First-principles data

compound	theory	remark	defect formation energy at the boundary minus that of the same defect in bulk NiSi [eV]
diffusion of the interstitial O along the (110) twin boundary in MnP-type NiSi	r²SCAN	not checked against measurements; some host atoms leave their sites in the lowest form	-0.76